First-principles data

- F3 O1 V1 (space group #88): r2SCAN K0 14 GPa
- Co4 Ge1 Mn3 (space group #139): r2SCAN K0 206 GPa
- Ge1 Li1 Ru1 V1 (space group #216): r2SCAN K0 178 GPa
- Sc5SbTe5 (space group C2/m): r2SCAN+rVV10 K0 58 GPa